DFT results

Within r2SCAN+rVV10, C12H24CuN10O8 (space group P-1) is found to have a field gradient Vzz (Cu) of -15.1 ×10²¹ V/m², a field gradient's asymmetry (Cu) of 0.10, a quadrupole coupling size (Cu) of 80.5 MHz and a highest NQR line (Cu) of 40.3 MHz.
NdRuSi (space group P4/nmm) was studied in r²SCAN, where its field gradient Vzz (Ru) equals 5.25 ×10²¹ V/m², its field gradient's asymmetry (Ru) equals 0.00, its quadrupole coupling size (Ru) equals 58.4 MHz, its highest NQR line (Ru) equals 17.5 MHz, its field gradient Vzz (Si) equals 0.32 ×10²¹ V/m² and its field gradient's asymmetry (Si) equals 0.00.
Within r²SCAN, BiMgO2F (space group P4mm) is found to have a field gradient Vzz (F) of 0.75 ×10²¹ V/m² and a field gradient's asymmetry (F) of 0.00.
L12 LiAl3 was studied in r²SCAN, where its field gradient Vzz (Li) equals 0.00 ×10²¹ V/m², its field gradient Vzz (Al) equals -0.36 ×10²¹ V/m², its field gradient's asymmetry (Al) equals 0.00, its quadrupole coupling size (Al) equals 1.26 MHz and its highest NQR line (Al) equals 0.378 MHz.
CaCuAlSi2 (space group I-4m2) was studied in r²SCAN, where its field gradient Vzz (Ca) equals 0.63 ×10²¹ V/m², its field gradient's asymmetry (Ca) equals 0.00, its quadrupole coupling size (Ca) equals 0.622 MHz, its highest NQR line (Ca) equals 0.133 MHz, its field gradient Vzz (Cu) equals -1.70 ×10²¹ V/m² and its field gradient's asymmetry (Cu) equals 0.00.
Within r2SCAN+U, CsCePdCl6 (space group C2) is found to have a field gradient Vzz (Cs) of -3.38 ×10²¹ V/m², a field gradient's asymmetry (Cs) of 0.87, a quadrupole coupling size (Cs) of 0.280 MHz and a highest NQR line (Cs) of 0.055 MHz.
FeSn3Te (space group Pm-3m) was studied in r2SCAN+rVV10, where its field gradient Vzz (Fe) equals 0.00 ×10²¹ V/m², its field gradient Vzz (Sn) equals -57.0 ×10²¹ V/m², its field gradient's asymmetry (Sn) equals 0.00 and its field gradient Vzz (Te) equals 0.00 ×10²¹ V/m².
Within r²SCAN, Mg2TiRh3 (space group P4/mmm) is found to have a field gradient Vzz (Mg) of 0.00 ×10²¹ V/m², a field gradient Vzz (Ti) of 0.86 ×10²¹ V/m², a field gradient's asymmetry (Ti) of 0.00, a quadrupole coupling size (Ti) of 5.12 MHz and a highest NQR line (Ti) of 1.10 MHz.